We ran r2SCAN on ordered CdSe0.25Te0.75 [#8] and found that its lattice constant a is 16.89 Å, its lattice constant b is 4.566 Å, its lattice constant c is 7.888 Å, its density is 5.626 g/cm³, its mean distance to the nearest neighbour is 2.753 Å and its β of the conventional cell is 117.8 °.